Task: estimate the r2SCAN+U result for La₃NpO₆Cl₃ in P6₃/m.
Answer: magnitude of the Np spin magnetic moment with spin-orbit coupling 0.99 Bohr magnetons

Task: estimate the r2SCAN+rVV10 shifted to the HSE06 gap result for Tl₃CrS₃ in P2₁/m.
Answer: refractive index n along [010] at λ = 589 nm 3.88, principal refractive index at 589 nm (axis inclined 21° to c) 4.11 and refractive index at 589 nm in a direction 22° from the a axis 4.18